First-principles data

PBE0-D3(BJ)/SMD//B3LYP-D4 predicts that the aqueous cleavage of the Si-N bond of Si(NH2)(OH)2-N(SiH3)2 (a cluster model of silicon nitride) by OH⁻ with N(CH3)4⁺ (3 further explicit waters, etchant at 1 mol/L, its parts already together, associative path) (remark: this method missed its lab check) has a Gibbs energy of the reactant complex relative to the separated reactants (25 °C) of -20.7 kJ/mol, a Gibbs energy of the first transition state relative to the separated reactants (Si-O forms, 25 °C) of 44.8 kJ/mol, a Gibbs energy of the first intermediate relative to the separated reactants (adduct, 25 °C) of 17.4 kJ/mol, a Gibbs energy of the second transition state relative to the separated reactants (H transfer, 25 °C) of 32.2 kJ/mol, a Gibbs energy of the second intermediate relative to the separated reactants (adduct, 25 °C) of 4.1 kJ/mol and a Gibbs energy of the third intermediate relative to the separated reactants (adduct, 25 °C) of -6.0 kJ/mol.
r²SCAN-D4/SMD//B3LYP-D4 gives Ge–Si bond cleavage in Ge(OH)3-SiH3 (a cluster model of SiGe) by aqueous F⁻ in the presence of NH4⁺ (3 additional explicit water molecules, 1 M preassociated etchant, associative pathway) (remark: this method missed its lab check) a Gibbs energy of the reactant complex relative to the separated reactants (25 °C) of 9.6 kJ/mol, a Gibbs energy of the first transition state relative to the separated reactants (Ge-F forms, 25 °C) of 24.5 kJ/mol, a Gibbs energy of the intermediate relative to the separated reactants (adduct, 25 °C) of 16.5 kJ/mol, a Gibbs energy of the second transition state relative to the separated reactants (Ge-Si breaks and H transfer, 25 °C) of 146.2 kJ/mol and a Gibbs energy of the product complex relative to the separated reactants (25 °C) of -4.7 kJ/mol.
LC-ωPBE-D3(BJ)/SMD//B3LYP-D4 predicts that the cleavage of the Ge–O bond by aqueous OH⁻ in the Ge(OH)3-OGe(OH)3 cluster model of GeO2 (etchant at 1 mol/L, no additional explicit waters, associative path) (remark: this method missed its lab check; with so few waters the separated reactants lie too high, so the etchant seems too reactive) has a Gibbs energy of the reactant complex relative to the separated reactants (25 °C) of -58.4 kJ/mol, a Gibbs energy of the first transition state relative to the separated reactants (Ge-O forms and H transfer, 25 °C) of -42.3 kJ/mol, a Gibbs energy of the intermediate relative to the separated reactants (adduct, 25 °C) of -77.2 kJ/mol, a Gibbs energy of the second transition state relative to the separated reactants (Ge-O breaks, 25 °C) of -43.7 kJ/mol and a Gibbs energy of the product complex relative to the separated reactants (25 °C) of -53.4 kJ/mol.
r²SCAN-D4/SMD//B3LYP-D4 predicts that the aqueous cleavage of the In-As bond of In(OH)2(H2O)-AsH2 (a cluster model of InAs) by HF (6 further explicit waters, etchant at 1 mol/L, a path on which the metal first binds the new group) (remark: this method missed its lab check; includes the metal's uptake of water; the metal may hold too few waters) has a Gibbs energy of the reactant complex relative to the separated reactants (25 °C) of -47.0 kJ/mol, a Gibbs energy of the first transition state relative to the separated reactants (H transfer, 25 °C) of 38.0 kJ/mol, a Gibbs energy of the first intermediate relative to the separated reactants (with the bond whole and no new group other than water on the metal, 25 °C) of 5.0 kJ/mol, a Gibbs energy of the second transition state relative to the separated reactants (In-F forms, 25 °C) of 24.5 kJ/mol, a Gibbs energy of the second intermediate relative to the separated reactants (with the bond whole and a new group other than water on the metal, 25 °C) of -10.4 kJ/mol and a Gibbs energy of the third transition state relative to the separated reactants (In-As breaks, 25 °C) of 5.7 kJ/mol.
LC-ωPBE-D3(BJ)/SMD//B3LYP-D4 gives Al–N bond cleavage in Al(OH)2(H2O)-NHAl(OH)2(H2O) (a cluster model of AlN) by H3PO4 in aqueous solution (1 M etchant, 3 more waters treated explicitly, bond from the metal to the incoming group forms first) (remark: this method missed its lab check; includes the metal's uptake of water; the metal may hold too few waters; forms with a further bridge, which can be much lower, were left out) a Gibbs energy of the reactant complex relative to the separated reactants (25 °C) of -29.4 kJ/mol, a Gibbs energy of the first transition state relative to the separated reactants (Al-O forms, 25 °C) of -11.1 kJ/mol and a Gibbs energy of the product complex relative to the separated reactants (25 °C) of -109.3 kJ/mol.
ωB97M-V/C-PCM//B3LYP-D4 predicts that Si-O scission by HF(aq) + H3O⁺(aq) in SiF3-OHf(OH)3 (Hf silicate cluster) (3 additional explicit water molecules, 1 M preassociated etchant, associative pathway) (remark: this method missed its lab check; includes the metal's uptake of water; the metal may hold too few waters; forms with a further bridge, which can be much lower, were left out) has a Gibbs energy of the reactant complex relative to the separated reactants (25 °C) of -105.7 kJ/mol, a Gibbs energy of the first transition state relative to the separated reactants (Si-F forms, 25 °C) of -64.1 kJ/mol, a Gibbs energy of the first intermediate relative to the separated reactants (adduct, 25 °C) of -102.2 kJ/mol, a Gibbs energy of the second transition state relative to the separated reactants (2 H transfers, 25 °C) of -66.5 kJ/mol, a Gibbs energy of the second intermediate relative to the separated reactants (adduct, 25 °C) of -76.0 kJ/mol and a Gibbs energy of the third transition state relative to the separated reactants (Si-O forms, 25 °C) of -68.3 kJ/mol.
ωB97M-V/SMD//B3LYP-D4 gives the aqueous cleavage of the Si-O bond of SiF-O at a corner of the prism Si6O9, on the edge between its two triangles, whose other corners bear H (a cluster model of SiO2) by acid hydrolysis with H3O⁺ (with 3 extra explicit water molecules and 1 M etchant, via an associative route) (remark: this method missed its lab check; probably too high, as the hydronium must stay beside the bond) a Gibbs energy of the reactant complex relative to the separated reactants (25 °C) of 38.7 kJ/mol, a Gibbs energy of the first transition state relative to the separated reactants (Si-O forms, 25 °C) of 72.4 kJ/mol, a Gibbs energy of the first intermediate relative to the separated reactants (adduct, 25 °C) of 68.4 kJ/mol, a Gibbs energy of the second transition state relative to the separated reactants (Si-O forms, 25 °C) of 92.3 kJ/mol, a Gibbs energy of the second intermediate relative to the separated reactants (adduct, 25 °C) of 86.6 kJ/mol and a Gibbs energy of the third intermediate relative to the separated reactants (adduct, 25 °C) of 95.7 kJ/mol.
PBE0-D3(BJ)/SMD//B3LYP-D4 gives Ga–P bond cleavage in Ga(OH)2(H2O)-PH2 (a cluster model of GaP) by H3PO4 in aqueous solution (1 M etchant, 4 more waters treated explicitly, bond from the metal to the incoming group forms first) (remark: this method missed its lab check; includes the metal's uptake of water; the metal may hold too few waters) a Gibbs energy of the reactant complex relative to the separated reactants (25 °C) of -34.8 kJ/mol, a Gibbs energy of the first transition state relative to the separated reactants (Ga-O forms, 25 °C) of -3.0 kJ/mol, a Gibbs energy of the first intermediate relative to the separated reactants (with the bond whole and a new group other than water on the metal, 25 °C) of -45.8 kJ/mol, a Gibbs energy of the second transition state relative to the separated reactants (H transfer, 25 °C) of 16.4 kJ/mol, a Gibbs energy of the second intermediate relative to the separated reactants (with the bond whole and a new group other than water on the metal, 25 °C) of -6.7 kJ/mol and a Gibbs energy of the product complex relative to the separated reactants (25 °C) of -32.7 kJ/mol.
ωB97M-V/C-PCM//B3LYP-D4 predicts that the aqueous oxidation of the Si-Si bond of Si(OH)3-Si(GeH3)3 (a cluster model of SiGe) by HO2⁻ (3 further explicit waters, etchant at 1 mol/L, multistep oxidation) (remark: this method missed its lab check) has a Gibbs energy of the reactant complex relative to the separated reactants (25 °C) of -15.2 kJ/mol, a Gibbs energy of the first transition state relative to the separated reactants (Si-O forms, 25 °C) of 14.9 kJ/mol, a Gibbs energy of the intermediate relative to the separated reactants (adduct, 25 °C) of -7.9 kJ/mol, a Gibbs energy of the second transition state relative to the separated reactants (Si-O forms, Si-Si breaks, O-O breaks and 2 H transfers, 25 °C) of 18.4 kJ/mol and a Gibbs energy of the product complex relative to the separated reactants (25 °C) of -530.0 kJ/mol.
LC-ωPBE-D3(BJ)/SMD//B3LYP-D4 gives the aqueous cleavage of the Sn-O bond of SnF3-OSn(OH)3 (a cluster model of SnO2) by OH⁻ (3 further explicit waters, etchant at 1 mol/L, hydrolysis) (remark: this method missed its lab check; includes the metal's uptake of water; the metal may hold too few waters; forms with a further bridge, which can be much lower, were left out) a Gibbs energy of the reactant complex relative to the separated reactants (25 °C) of -240.0 kJ/mol, a Gibbs energy of the transition state relative to the separated reactants (Sn-O breaks, 25 °C) of -166.8 kJ/mol and a Gibbs energy of the product complex relative to the separated reactants (25 °C) of -198.9 kJ/mol.
LC-ωPBE-D3(BJ)/SMD//B3LYP-D4 gives the aqueous cleavage of the Si-C bond of SiF3-C6H5 (a cluster model of a low-k film, as made or after a plasma) by HF (3 further explicit waters, etchant at 1 mol/L, associative path) (remark: this method missed its lab check) a Gibbs energy of the reactant complex relative to the separated reactants (25 °C) of 23.9 kJ/mol, a Gibbs energy of the first transition state relative to the separated reactants (Si-F forms and H transfer, 25 °C) of 33.4 kJ/mol, a Gibbs energy of the intermediate relative to the separated reactants (adduct, 25 °C) of 9.0 kJ/mol, a Gibbs energy of the second transition state relative to the separated reactants (Si-C breaks and 2 H transfers, 25 °C) of 113.7 kJ/mol and a Gibbs energy of the product complex relative to the separated reactants (25 °C) of -87.7 kJ/mol.
r²SCAN-D4/SMD//B3LYP-D4 gives Si–O bond cleavage in Si(OH)3-OSi(CH3)3 (silylated oxide or low-k film cluster model) by OH⁻ in aqueous solution (with 3 extra explicit water molecules and 1 M etchant, via an associative route) (remark: this method missed its lab check) a Gibbs energy of the reactant complex relative to the separated reactants (25 °C) of -14.6 kJ/mol, a Gibbs energy of the first transition state relative to the separated reactants (Si-O forms, 25 °C) of 37.3 kJ/mol, a Gibbs energy of the intermediate relative to the separated reactants (adduct, 25 °C) of 25.9 kJ/mol, a Gibbs energy of the second transition state relative to the separated reactants (Si-O breaks, 25 °C) of 36.6 kJ/mol and a Gibbs energy of the product complex relative to the separated reactants (25 °C) of -6.7 kJ/mol.